monoclinic Cu₂NiO₄Sn [P2/m, no. 10], Mg substitutional on Cu (site 1 of 2), 1 in 8 by HSE06 hybrid DFT (remark: doubtful: the moment doesn't fit the electron count, so bands are partly filled on this k-mesh) → calculated width of the largest electronic gap close to E_F 1.550 eV, calculated ε(lowest unoccupied) − ε(highest occupied) 0.000 eV, total spin magnetic moment of the cell 8 μB, largest on-site spin moment 1.739 μB
hexagonal Cu₃Ga₂Y [P6/mmm, no. 191] by r2SCAN meta-GGA → a-axis length 5.250 Å, unit-cell edge length c 3.930 Å
orthorhombic Ca₃GaIn [Cmcm, no. 63], (001) surface plane, 5.3 Å film by r2SCAN meta-GGA → vacuum work function 3.00 eV
monoclinic Co₃Ni₄Pt₂ [C2/m, no. 12] by SevenNet-l3i5 (machine-learned potential) → wavenumber of the lowest-lying optical phonon at the Brillouin zone centre (negative if imaginary) 80.31 cm^-1
corundum (alumina), Fe substitutional on Al, 1 in 16 by DFT (PBEsol) (remark: doubtful: two programs disagree under PBEsol) → calculated width of the largest electronic gap close to E_F 2.112 eV, calculated ε(lowest unoccupied) − ε(highest occupied) 0.962 eV; vs experimental value: undoped Al2O3 (α, R-3c): band gap 8.8 eV (300 K)
PtSSe [Cm] by HSE06+D3 → a-axis length 12.25 Å, lattice parameter b 3.616 Å, unit-cell edge length c 8.200 Å, density 8.513 g cm⁻³, mean nearest-neighbour distance 2.409 Å, lattice parameter β (conventional cell) 99.57 degrees
trigonal HgS₃Zn₂ [P3m1, no. 156], (11-20) surface plane, 3.9 Å film by HISS → calculated energy gap 3.55 eV
rhombohedral CrN₄NbTi₂ [R3m, no. 160], neutral native N interstitial, 32-atom cell by DFT (PBEsol) (remark: doubtful) → total spin magnetic moment of the cell 7.109 μB
HfIr2Zn [Fm-3m], (110) surface, 6.6 Å film by HSE06 hybrid DFT (remark: doubtful) → electronic DOS in a window of about ±0.2 eV centered on the Fermi energy 0.342 states/eV per atom
YAgTe2O8 [I-4] by r2SCAN meta-GGA → a-axis length 5.269 Å, unit-cell edge length c 11.38 Å
tetragonal CoPdPt₂ [P4/mmm, no. 123], (110) surface plane, 3.8 Å film by DFT (PBEsol) (remark: doubtful) → spin polarization ratio near the Fermi energy -38.31 %
rhombohedral GaIn₃PSb₃ [R3m, no. 160], (11-20) surface plane, 4.4 Å film by r2SCAN meta-GGA → calculated E_g (direct) 1.725 eV
LaAsP [P21/c] by PET-OMAD-S (machine-learned potential) → average volume per atom 23.2 Å³/atom
orthorhombic Al₃Hf₂Zr₂ [Cmmm, no. 65], neutral vacant Zr site, 28-atom cell, from the pure elements by DFT (PBEsol) → defect formation energy 3.93 eV
orthorhombic Al₂CuNi₂Ti [Amm2, no. 38] by HSE06 hybrid DFT → electronic DOS in a window of about ±0.2 eV centered on the Fermi energy 0.469 states/eV per atom
tetragonal Ba₃Mg₄Zn₄ [I-42m, no. 121], neutral vacant Zn site, 33-atom cell, from the pure elements by PET-OMat-S (machine-learned potential) → defect formation energy 0.57 eV
monoclinic CuInMg₄ [C2/c, no. 15], (100) surface plane, 7.6 Å film by HSE06 hybrid DFT → electronic DOS in a window of about ±0.2 eV centered on the Fermi energy 0.467 states/eV per atom
CsCl-type potassium fluoride by evGW0@r²SCAN → calculated width of the largest electronic gap close to E_F 10.74 eV, calculated ε(lowest unoccupied) − ε(highest occupied) 10.74 eV; vs experimental value: KF (rocksalt, Fm-3m): band gap 10.7 eV
triclinic Ge₂O₅Sr [P-1, no. 2], Si substitutional on Ge (site 1 of 3), 1 in 8 by r²SCAN50 → calculated width of the largest electronic gap close to E_F 8.597 eV, calculated ε(lowest unoccupied) − ε(highest occupied) 8.597 eV
cubic CoGaIrSc [F-43m, no. 216], (110) surface plane, 12.9 Å film by HSE06 hybrid DFT (remark: doubtful: it includes the strain energy of another functional's geometry) → surface formation energy 2.12 J/m2
tetragonal Ag₃Cu₄ [I4/mmm, no. 139] by HSE06 hybrid DFT → electronic DOS in a window of about ±0.4 eV centered on the Fermi energy 0.233 states/eV per atom
monoclinic Ba₅OS₅Sr [Cm, no. 8] by HSE06 hybrid DFT → hole eff. mass (directional harmonic avg.) 0.654 m₀, mixing energy relative to Ba₅SrO₆ and Ba₅SrS₆ in the C2/m structure 59.61 meV per atom
tetragonal LaNNiSi [P4/nmm, no. 129] by r2SCAN meta-GGA → a-axis length 3.827 Å, unit-cell edge length c 8.325 Å, density 6.528 g cm⁻³, mean nearest-neighbour distance 2.078 Å, shortest interatomic contact 1.770 Å
rhombohedral In₃O₆Sc [R-3, no. 148] by r2SCAN meta-GGA → average volume per atom 12.9 Å³/atom
rhombohedral AsClSr₂ [R-3m, no. 166] by r2SCAN meta-GGA → electron effective mass 0.46 m₀
orthorhombic Cl₉Cs₅Nb₂S₄ [Immm, no. 71] by evGW0@r²SCAN → calculated width of the largest electronic gap close to E_F 3.924 eV, calculated ε(lowest unoccupied) − ε(highest occupied) 3.924 eV
tetragonal Al₄FeGe₂Sc₂ [I4/mmm, no. 139], (001) surface plane, 9.4 Å film by DFT-LDA (remark: doubtful: it includes the strain energy of another functional's geometry) → surface formation energy 0.98 J/m2
monoclinic AsCd₂P₃Si₂ [C2, no. 5] by r2SCAN meta-GGA → density 4.258 g cm⁻³, mean nearest-neighbour distance 2.345 Å, a-axis length 12.01 Å, lattice parameter b 5.730 Å, unit-cell edge length c 5.770 Å, lattice parameter β (conventional cell) 118.2 degrees
In3GaP4 [Pmm2], neutral P interstitial, 32-atom cell, from the pure elements by HSE06 hybrid DFT (remark: doubtful: it includes the strain energy of another functional's geometry) → defect formation energy 3.12 eV
ZrIr3B4 [P63/m] by HSE06 hybrid DFT → electronic DOS in a window of about ±0.4 eV centered on the Fermi energy 0.207 states/eV per atom
monoclinic O₄TaV [C2/m, no. 12] by PBEsol+DMFT → largest persistent d-electron local moment in the paramagnet 1.929 μB, max. d-shell μ_inst 2.134 μB
orthorhombic GePtSc [Pnma, no. 62], neutral native Pt interstitial, 24-atom cell by r2SCAN meta-GGA → electronic DOS in a window of about ±0.4 eV centered on the Fermi energy 0.326 states/eV per atom